Calculated properties

| formula | space group | system | theory | mean density of states in a window of roughly ±0.4 eV centred on E_F [states/eV per atom] |
|---|---|---|---|---|
| ScHf4AlN2 | P-6m2 | - | DFT-r2SCAN | 0.569 |
| RuCoNiGe6 | P3m1 | In substituting for Ge (next to 1 Co, 6 Ge and 3 Ru), 1 in 24 | DFT-r2SCAN | 0.373 |
| HfTaSe4 | - | Cl on the Se site (next to 1 Hf and 2 Ta) in a sheet, under -3% of biaxial strain in its plane, 6.25% Cl | DFT-r2SCAN | 0.255 |
| CaCuO2 | P4/mmm | - | DFT-PBE | 0.174 |